Simulation summary

| formula | space group | case | method | remark | result |
|---|---|---|---|---|---|
| solid Sr2(iPr-guan)4 | - | molecular crystal, space group P-1, 2 formula units per primitive cell | rev-vdW-DF2 | - | mean r(Sr–N) 2.650 Å; mean r(Sr–C) 3.168 Å; mean bridged strontium–strontium distance 3.573 Å; shortest nonbonded H...H distance between molecules 2.12 Å; shortest nonbonded C...C distance between molecules 3.27 Å; closest intermolecular C···H contact 2.73 Å |
| gaseous Ru(PF3)2 | - | name: bis(trifluorophosphine)ruthenium | G0W0@ωB97X-D3(BJ)//ωB97X-D3(BJ) | not checked against measurements; a ground state's spin is unsure | vertical ionization energy from occupied level 1 (counted from the HOMO, degenerate levels as one) 7.7 eV; vertical ionization energy from occupied level 2 (counted from the HOMO, degenerate levels as one) 8.8 eV; vertical ionization energy from occupied level 3 (counted from the HOMO, degenerate levels as one) 9.4 eV; vertical ionization energy from occupied level 4 (counted from the HOMO, degenerate levels as one) 9.6 eV; vertical ionization energy from occupied level 5 (counted from the HOMO, degenerate levels as one) 10.1 eV; vertical ionization energy from occupied level 6 (counted from the HOMO, degenerate levels as one) 13.0 eV |
| zirconium disilicide (ZrSi2) | Cmcm | Cr diffusing by the vacancy mechanism, on Zr's site, paired with a vacancy of Zr, axes c < a < b | RPBE on r²SCAN geometries | the same calculation in r2SCAN missed its lab check; may not be converged with the cell's size; an upper bound | activation energy of diffusion at a fixed vacancy concentration 3.73 eV |
| Sn(C2H4NO2)(OH)3(H2O) + C2H5NO2 = Sn(C2H4NO2)2(OH)2 + 2 H2O (aqueous) | - | ligand, in any protonation state: glycinate | ωB97M-V/SMD//B3LYP-D4 with 12 explicit outer waters | not checked against measurements, and ωB97M-V/SMD's mean absolute error on binding constants is 2.5 log units | log10(K_eq) at T = 25 °C 0.0; standard reaction free energy ΔG° at 25 °C 0.0 kJ/mol |
| Cr on W's site beside O on Se's site in free-standing monolayer 2H-WSe2 | - | - | HSE06 hybrid DFT | may be a broken-symmetry spin state; such sites, shapes and spins missed their lab check | total spin moment, charge state +1 1 μ_B |
| silylation reaction SiH2Cl2 + Rh(acac)(cod) → Hacac + Rh(SiHCl2)(cod) in the gas phase | - | Hacac: acetylacetone (enol), acac: acetylacetonate, cod: 1,5-cyclooctadiene | ωB97X-D3(BJ) | an atom bridges the metal and another atom in the product | Δ_rS(298 K, 1 bar) 34.6 J/(mol K); change in zero-point energy on reaction 2.3 kJ/mol |
| transfer of one chlorine atom from NiCl2* to the surface, leaving NiCl*, on H-modified NiAl(110) (Al/Ni-terminated, 12.8 preadsorbed H/nm²) | - | 0.94 nm² cell | RPBE//rev-vdW-DF2 | this method puts whole depositions too far uphill; the layer rearranges into a higher form than its reference, and a lower one may exist | reaction energy with each species adsorbed separately -0.17 eV |
| alpha-alumina | R-3c | C on the O site paired with Mg on the Al site (C_O–Mg_Al), charge +1 | r2SCAN meta-GGA | - | O Bader charge (one atom, 1.8 Å from the defect center) -1.39 e; Al Bader charge (one atom, 2.1 Å from the defect center) 2.48 e; net Bader charge of one oxygen atom located 2.3 Å from the center of the defect, for the lower-valued of 2 kinds of site there -1.66 e; O QTAIM charge (single atom, 2.3 Å from the defect centre, higher-valued of 2 site types there) -1.41 e; Al Bader charge (one atom, 2.3 Å from the defect center) 2.47 e; O Bader charge (one atom, 2.5 Å from the defect center) -1.65 e |
| InP (110) surface, bare before adsorption, with 0.7 × 10¹⁴ O atoms/cm² adsorbed | - | reaction O(g) → O(surface), 1.47 nm² cell | HSE06//r²SCAN+rVV10 | r2SCAN+rVV10 missed its lab check on metals; this coverage is unstable against its neighbours, or a lower structure was missed | average reaction energy from zero to this coverage -4.25 eV |
| O-site vacancy near the SiO2 (nitrided)/SiC (4H, polar faces) interface | - | 5.6 Å into the amorphous SiO2 from interface 1, the Si face, (0001), of 4H-SiC against nitrided SiO2, total charge +1, reaction: Si-H-Si → Si-Si + H on a nearby anion | HISS | one path at one site in one model; not checked against measurements | forward barrier height 2.78 eV; reverse reaction barrier 2.16 eV; energy of reaction (final minus initial state) 0.62 eV |
| α-cristobalite SiO2(101) with 4.9 single silanols per nm² | - | reaction O-Cr(acac)2* + H2O → O-Cr(OH)(acac)* + Hacac (co-reactant's ligand exchange; following O-H* + Cr(acac)3 → O-Cr(acac)2* + Hacac; the grafted Cr is bonded to one O and one OH of the surface), 1.63 nm² cell | transition-state theory on HSE06-D3(BJ)//r²SCAN+rVV10 | r2SCAN+rVV10 missed its lab check on barriers; a lower path may exist; the products lie above the transition state; the saddle may be that of another motion | log10 of the surface reaction rate constant in s⁻¹, starting from the adsorbed state, at 300 °C 2.6; log10 of the surface reaction rate constant in s⁻¹, starting from the adsorbed state, at 400 °C 4.1 |
| a-InGaO (In:Ga = 1:1) | - | Ga atom (with a share of the trapped electrons; neighbours O at 1.91, 1.92, 2.04 and 2.08 Å; nearest metal Ga at 3.00 Å; 1.52 Å from the defect) at an O vacancy (charge 0; the missing O was bonded to 3 In and 1 Ga; nearest metals Ga at 1.5 Å, In at 2.0 Å, In at 2.4 Å, In at 2.5 Å and Ga at 3.5 Å) | HSE06 on r²SCAN geometries | such values missed their lab check; a learned potential made the glass | ⁷¹Ga quadrupolar coupling constant C_Q -18.5 MHz; η_Q 0.42 |
| argutite (germanium dioxide) | - | Ga on the Ge site paired with Si on the Ge site (Ga_Ge–Si_Ge), charge +1, spin 1, about Cs symmetry, nucleus: O with 2 Ge at 1.98 to 2.01 Å and 1 Ga at 2.10 Å, with the most spin | r²SCAN on HSE06 geometries | in a test radical the isotropic part was over 25% off the all-electron value | ¹⁷O Fermi contact term -38.0 MHz; A_dip(¹⁷O) (A∥ = A_iso + 2A_dip) -47.6 MHz |
| am-In2O3 | - | In atom (bonded to 5 O at 2.07 to 2.22 Å), defect-free, quenched sample 5 | HSE06 on r²SCAN geometries | such values missed their lab check, which had only other elements; a learned potential made the glass | indium-115 quadrupolar coupling C_Q 127 MHz |
| rhodium (Rh) | Fm-3m | random substitution of rhodium by platinum, 25.0 per 100 lattice sites | r²SCAN on PBEsol geometries | - | approx. Rh share of PDOS(E_F) 80 %; approx. Pt share of PDOS(E_F) 20 % |
| O-site N near the a-HfO2/a-In3GaZn2O8 interface | - | 6.4 Å into the amorphous In3GaZn2O8 from interface 1, at a site bonded to 1 Ga + 2 In + 1 Zn | HSE06 hybrid DFT | one site in one model; its depth differs with its charge; this method missed its lab check | 14N isotropic hyperfine interaction at the main spin-bearing atom, charge state +4 44.5 MHz |
| a shorted capacitor of polar (Pca21) Hf0.5Zr0.5O2 (001) between Ta-ended TaN(111) electrodes | - | 8 cation planes thick, ordered alloy, rock-salt TaN strained to fit the film, abrupt single-domain model, polarization counted from cubic fluorite, with 1/2 H added for each outermost cation at its top interface, polarized away from the top interface, planes counted from the interface that the polarization points away from | r²SCAN+rVV10 | not checked against measurements | plane-resolved DOS at E = E_F in cation plane no. 1 0.12 per eV per cation; plane-resolved DOS at E = E_F in cation plane no. 2 0.011 per eV per cation; plane-resolved DOS at E = E_F in cation plane no. 3 0.00054 per eV per cation; plane-resolved DOS at E = E_F in cation plane no. 4 6.2e-05 per eV per cation; plane-resolved DOS at E = E_F in cation plane no. 5 5.3e-05 per eV per cation; plane-resolved DOS at E = E_F in cation plane no. 6 0.00070 per eV per cation |
| V_S near the interface of amorphous SiO2 deposited on monolayer MoS2 | - | 1.5 Å into the monolayer MoS2 from interface 2, total charge +1, reaction: H in the S vacancy → the vacancy + H on a nearby anion | r²SCAN+rVV10 | one path at one site in one model; may include a change elsewhere in the stack; not checked against measurements | forward barrier height 1.67 eV; reverse reaction barrier 0.99 eV; energy of reaction (final minus initial state) 0.68 eV |
| clean strained-Si (001) surface (2×1, +3.0% in-plane strain) | - | neutral Sn atom on Si's site, 2.51 nm² cell | r²SCAN+rVV10 | - | average length of the bonds to the host lattice formed by tin in the topmost atomic plane 2.70 Å; average Sn–host bond length for Sn in the second atomic layer 2.61 Å; mean bond length of Sn to its host neighbors in the third layer, inter-row site 2.60 Å; mean Sn–host bond length at a layer-3 site under a dimer row 2.78 Å; mean nearest-neighbour Sn–host distance in the fourth atomic layer, between dimer rows 2.59 Å; mean host–Sn bond length for substitutional Sn in the fourth atomic layer under a dimer row 2.55 Å |
| single Ir atom adsorbed at the B step edge (triangular microfacet) of Zr(0001) | - | - | transition-state theory on PBEsol | the same calculation in r2SCAN+rVV10 missed its lab check on barriers | terrace diffusion hop rate per path at 25 °C 850000 s⁻¹; terrace diffusion hop rate per path at 100 °C 1.7e+07 s⁻¹; terrace diffusion hop rate per path at 250 °C 5.4e+08 s⁻¹; terrace diffusion hop rate per path at 400 °C 3.7e+09 s⁻¹ |
| the third intermediate in the aqueous cleavage of the Si-N bond of Si(NH2)3-NH2 (a cluster model of silicon nitride) by water (helped by H3PO4) | - | 3 further explicit waters, etchant at 1 mol/L, associative path; at this point: adduct | B3LYP-D4/C-PCM | - | Si–N(leaving group) distance 1.707 Å; angle between the newly formed bond and the leaving-group bond 118 deg |
| clean Mo(110) | - | surface Mo atom (bonded to 10 Mo, and to 2 C of the adsorbate; level with the adsorbate-free surface's top heavy atom) beside intact adsorbed (2,4-dimethylpentadienyl)(ethylcyclopentadienyl)ruthenium, coverage 0.89 per nm² | r²SCAN+rVV10 | partly dissociated, with a bond stretched by over 18% | shortest Mo–Mo bond length 2.63 Å; Mo-Mo bond length (max) 3.17 Å; distance from Mo to the nearest C atom of the adsorbate 2.23 Å; distance from Mo to its farthest bonded C neighbour in the adsorbate 2.25 Å |
| HfO2/SiO2 on Si0.75Ge0.25(001) strained to Si | - | O atom (bonded to 2 Si at 1.66 to 1.67 Å with an angle of 164°; 2.7 Å from the defect's centre; 2.8 Å into the amorphous SiO2 from the Si0.75Ge0.25/SiO2 interface at the channel's lower face) at interstitial H (charge +1; 2.8 Å into the amorphous SiO2 from the SiO2/HfO2 interface nearest the channel's lower face) in a stack | PBEsol ΔSCF on HSE06 geometries | atoms' shifts narrowly missed their lab check; one small model of the interface; the alloy is an ordered stand-in | O 1s core-level shift (CLS) referenced to the same atom in the defect-free cell 0.33 eV; initial-state component of the O 1s CLS vs. the same atom in the defect-free cell 0.39 eV; final-state (screening) contribution to the O 1s binding energy shift relative to the same atom in the defect-free structure -0.06 eV |
| rutile SnO2 | P42/mnm | Ta on Sn's site next to Zn on Sn's site, charge +1, spin 1, about C1 symmetry, nucleus: Sn with 6 O at 2.02 to 2.21 Å, 3.69 Å from the atom with the most spin | PBEsol on HSE06 geometries | not a gapped ground state in this method; the isotropic part lacks core polarization | ¹¹⁹Sn isotropic hyperfine parameter 85.5 MHz; axial component b of the tin-119 hyperfine tensor (A∥ = A_iso + 2b) 2.29 MHz |